First-principles data

Zr2W2N3 (C2/m); HISS; DOS within ~0.2 eV of E_F 0.170 states/eV per atom
CoMn3 (Immm, no. 71); PBEsol; DOS within ~0.2 eV of E_F 1.632 states/eV per atom; average v_F 1.946 10⁵ m/s; spin polarisation near the Fermi level 39.95 %; largest local spin magnetic moment μ_spin 1.475 μB
W2Ta (Fd-3m, no. 227); rev-vdW-DF2+SOC; DOS within ~0.2 eV of E_F 0.946 states/eV per atom
CuPt4Ir3 (P4/mmm, no. 123), on the lattice of Co3Pt4Cu; r²SCAN; DOS within ~0.2 eV of E_F 1.160 states/eV per atom; G_Hill 154.8 GPa; modulus of elasticity (Hill average) 414.0 GPa; C11 618.3 GPa; C12 305.4 GPa; C13 358.9 GPa
ordered In0.5Ga0.5As (Cmmm, no. 65); WC; DOS within ~0.2 eV of E_F 0.505 states/eV per atom
GaB3NP3 (Pm); revTPSS; DOS within ~0.2 eV of E_F 0.082 states/eV per atom
Al4AuNiSr2 (Amm2, no. 38), -1% biaxial strain in the (001) plane; PBEsol; DOS within ~0.2 eV of E_F 0.475 states/eV per atom; mean in-plane stress σ_∥ (positive = tensile) -1.523 GPa
CuFeSbAsS6 (R3, no. 146); PBEsol; DOS within ~0.2 eV of E_F 0.509 states/eV per atom; spin polarisation near the Fermi level -0.32 %; largest local spin magnetic moment μ_spin 0.311 μB
ordered Zr1.5Ti0.5CSn (P3m1, no. 156); r2SCAN+SOC; DOS within ~0.2 eV of E_F 0.415 states/eV per atom
Ti5C3P2 (R-3m); r2SCAN+SOC; DOS within ~0.2 eV of E_F 0.454 states/eV per atom
Pt3ReDy2Si4 (P-4m2, no. 115); r²SCAN; DOS within ~0.2 eV of E_F 0.803 states/eV per atom; spin polarisation near the Fermi level -56.61 %; largest local spin magnetic moment μ_spin 4.677 μB
Sn2NbS3Se3 (R3, no. 146), at 6 GPa; optB88-vdW (remark: doubtful: the average over energy may be far from the value at the Fermi level itself, and can even change the other way); DOS within ~0.2 eV of E_F 0.241 states/eV per atom
CuPdLa2O6 (R-3, no. 148); SOGGA; DOS within ~0.2 eV of E_F 0.490 states/eV per atom
L10 AlMn; r²SCAN; DOS within ~0.2 eV of E_F 0.515 states/eV per atom; average v_F 5.267 10⁵ m/s; spin polarisation near the Fermi level -45.14 %; G_Hill 87.74 GPa; modulus of elasticity (Hill average) 210.3 GPa; C11 299.6 GPa
CuPtAsO (P4/nmm, no. 129); r²SCAN (remark: doubtful); DOS within ~0.2 eV of E_F 0.452 states/eV per atom
AlTi2C (R3m, no. 160), on the lattice of Ti2GaC; HSE06; DOS within ~0.2 eV of E_F 0.233 states/eV per atom; average v_F 5.721 10⁵ m/s
Ni5Mn3 (R-3m, no. 166), at 2.5 GPa; PBEsol; DOS within ~0.2 eV of E_F 1.736 states/eV per atom; spin polarisation near the Fermi level -0.96 %
Sn2Ba3Ge2 (Immm, no. 71), on the lattice of Ba3Ga2Ge2; SCAN+rVV10; DOS within ~0.2 eV of E_F 0.487 states/eV per atom
CsTaCl3 (P63/mmc); r²SCAN (remark: doubtful: a missing or small moment may come from starting with too little spin, or none); DOS within ~0.2 eV of E_F 0.309 states/eV per atom
Al3NiLuLa2Ge2 (Amm2, no. 38), +3% uniaxial strain along [010], other dimensions held; r²SCAN; DOS within ~0.2 eV of E_F 0.472 states/eV per atom; strain energy 4.340 meV atom⁻¹; σ (uniaxial, tension positive) 2.397 GPa
A15 AuV3 (Pm-3n, no. 223), +1% uniaxial strain along [001]; LDA; DOS within ~0.2 eV of E_F 1.763 states/eV per atom; strain energy 1.332 meV atom⁻¹; σ (uniaxial, tension positive) 3.108 GPa
CuCo3W2 (R-3m, no. 166), on the lattice of Nb2Co3Cu; AM05; DOS within ~0.2 eV of E_F 1.472 states/eV per atom; spin polarisation near the Fermi level -22.02 %; largest local spin magnetic moment μ_spin 0.537 μB
ordered CdSnS0.5Te1.5 (P4/mmm, no. 123), on the lattice of Pb2Sn2STe3; WC; DOS within ~0.2 eV of E_F 0.225 states/eV per atom
Ba2PtNiS6 (Fm-3m), at 3 GPa; WC; DOS within ~0.2 eV of E_F 1.096 states/eV per atom
ZrSn2Se5Te (P3m1, no. 156); LDA+SOC; DOS within ~0.2 eV of E_F 0.167 states/eV per atom
MoP (P63/mmc), -2% biaxial strain in the (0001) plane; r²SCAN; DOS within ~0.2 eV of E_F 0.404 states/eV per atom; average v_F 6.216 10⁵ m/s; strain energy 13.59 meV atom⁻¹; mean in-plane stress σ_∥ (positive = tensile) -7.526 GPa
Zn2Ta2C (R-3m, no. 166), on the lattice of Ta2Au2C; LDA; DOS within ~0.2 eV of E_F 0.495 states/eV per atom
NiAs-type NbS (P6_3/mmc, no. 194), -3% uniaxial strain along [1-100]; LAK; DOS within ~0.2 eV of E_F 0.641 states/eV per atom; average v_F 5.579 10⁵ m/s
Al3Co2 (P-3m1, no. 164), +2% biaxial strain in the (11-20) plane; HSEsol; DOS within ~0.2 eV of E_F 0.527 states/eV per atom
Al3Rh5 (Cmmm, no. 65), +1% biaxial strain in the (001) plane; PBEsol; DOS within ~0.2 eV of E_F 0.643 states/eV per atom; strain energy 2.811 meV atom⁻¹; mean in-plane stress σ_∥ (positive = tensile) 3.359 GPa
Au2Mg2Ca (I4/mmm, no. 139); vdW-DF3-opt2; DOS within ~0.2 eV of E_F 0.454 states/eV per atom
Sc3S4 (Cmmm, no. 65); HSE06; DOS within ~0.2 eV of E_F 0.208 states/eV per atom